First-principles data

Q: What does hybrid DFT (HSE06) give for ScTiCu [Cmmm]?
A: The theoretical band gap is 0.00 eV.

Task: estimate the TPSSh result for C5H10N2Te2 [C2/c] (at 6 GPa).
Answer: theoretical band gap 1.60 eV

Task: estimate the hybrid DFT (HSE06) result for Mg₂Nb₃O₈ [C2/m] (remark: doubtful: a missing or small moment may come from starting with too little spin, or none).
Answer: theoretical band gap 0.00 eV

Task: estimate the r²SCAN+SOC result for antiperovskite Ba₃SnO.
Answer: theoretical band gap 0.00 eV

Task: estimate the DD-r²SCANH result for LiAgBa₂Te₂F₂ [P-4m2].
Answer: theoretical band gap 3.53 eV

Q: What does rev-vdW-DF2 give for HfMoVS₆ [P312]?
A: The theoretical band gap is 0.00 eV.

Task: estimate the hybrid DFT (HSE06) result for MgTi3Ir2NiIn2 [Amm2].
Answer: theoretical band gap 0.00 eV

Q: What does HSE06+D3 give for auric chloride [P2₁/c] (at 2 GPa)?
A: The theoretical band gap is 2.41 eV.

Task: estimate the r²SCAN50 result for Ga₂AlP₂As [Pmm2].
Answer: theoretical band gap 4.07 eV

Task: estimate the r²SCAN+rVV10 result for KScRu₂O₆ [P4/mmm] (at 12 GPa).
Answer: theoretical band gap 0.00 eV

Task: estimate the HSE12s result for ZnHg₂STe₂ [P3m1].
Answer: theoretical band gap 0.15 eV

Task: estimate the hybrid DFT (HSE06) result for La₃Pd₄Ag₄ [Immm] (on the lattice of La3Pd4Zn4).
Answer: theoretical band gap 0.00 eV

Q: What does PBEsol+DMFT give for HfZr₂PdNi₃Sb₄ [Pm]?
A: The theoretical band gap is 0.00 eV.

Q: What does DFT (r2SCAN) give for Ga3Al2P2Sb3 [I-4m2] (+1.5% shear strain between [110] and [001])?
A: The theoretical band gap is 0.54 eV.

Task: estimate the DFT (LDA) result for RbLaAs [Imm2] (on the lattice of KLaAs).
Answer: theoretical band gap 0.00 eV

Task: estimate the DFT (r2SCAN) result for TaHf₅O₁₂ [C2/m].
Answer: theoretical band gap 0.00 eV